Calculated properties

amorphous Ga-Zn oxide (Ga:Zn = 2:1), O atom (bonded to 3 Ga; 3.23 Å from the defect) at an O vacancy holding one H (charge +1; as H on metal; the missing O was bonded to 2 Ga and 1 Zn; nearest metals Ga at 1.8 Å, Zn at 2.2 Å, Ga at 2.8 Å, Ga at 3.1 Å and Ga at 3.3 Å)
functional: r²SCAN
remark: not checked against measurements; a learned potential made the glass; without the cell's charged background, about 0.2 eV higher per unit of positive charge; with the core hole its sign may differ
O 1s binding energy shift in the initial-state approximation, relative to the O mean in the pristine film: 0.80 eV
initial-state ΔBE(O 1s) vs. the same atom without the defect: 0.30 eV